Simulation summary

We ran MACE-MPA-0 (machine-learned potential) on IrNi3 in Immm, No. 71 and found that its enthalpy of formation is 0.12 eV/atom. We ran r²SCAN+rVV10 on Co6MoTi5 in Cmmm, No. 65 and found that its enthalpy of formation is -0.35 eV/atom. When PPdPt2Te in P2_1/m, No. 11 is calculated with DFT-LDA (remark: doubtful: it includes the strain energy of another functional's geometry), the enthalpy of formation is -0.23 eV/atom. We ran DFT-LDA on Mn3Cr3Ge2 in R32 (remark: doubtful: it includes the strain energy of another functional's geometry) and found that its enthalpy of formation is -0.13 eV/atom. When As7Ga6Sc in R3m, No. 160 is calculated with r2SCAN meta-GGA, the enthalpy of formation is -0.52 eV/atom. When CsAl5S8 in C2/m is calculated with MACE-MPA-0 (machine-learned potential), the enthalpy of formation is -1.10 eV/atom. When NiPdPt2Si4 in Pm, No. 6 is calculated with PET-OMat-S (machine-learned potential), the enthalpy of formation is -0.57 eV/atom. When Hf2SnSe4Te2 in C2/m is calculated with r²SCAN-L (remark: doubtful: it includes the strain energy of another functional's geometry), the enthalpy of formation is -0.91 eV/atom. We ran MS1 on SSe2Te3Zn6 in Aem2, No. 39 (remark: doubtful: it includes the strain energy of another functional's geometry) and found that its enthalpy of formation is -0.54 eV/atom. We ran r2SCAN meta-GGA on F6NbSr in Fm-3m, No. 225 and found that its enthalpy of formation is -3.57 eV/atom. We ran optB88-vdW on Sr2Pt3ZnGe4 in P-4m2 and found that its enthalpy of formation is -0.73 eV/atom. When Ni2Ge (Pnma) is measured, the formation enthalpy is -26.3 kcal/mol (298 K). We ran SCAN+rVV10 on Ni2Ge in P-62m and found that its enthalpy of formation is -0.35 eV/atom. When AsGaS4 in I-4, No. 82 is calculated with r2SCAN meta-GGA, the enthalpy of formation is -0.36 eV/atom. We ran DFT-LDA on Ba2SrCaP2O in Cmme (remark: doubtful: it includes the strain energy of another functional's geometry) and found that its enthalpy of formation is -1.75 eV/atom. When S8Sn3Zr in Cm, No. 8 is calculated with rev-vdW-DF2, the enthalpy of formation is -0.78 eV/atom. When AgAuBaGe2 in I-4m2, No. 119 is calculated with TM, the enthalpy of formation is -0.43 eV/atom.